Calculated properties

compound & symmetry & theory & density [g/cm³] & energy relative to the most stable decomposition products [meV/atom] & E_coh [eV atom⁻¹] \\
\hline
CdInAlTe₄ & No. 82 & r2SCAN & 5.26 & -2 & 2.86 \\
CaInO₂Cl & No. 12 & r2SCAN & 4.06 & 31 & 4.67 \\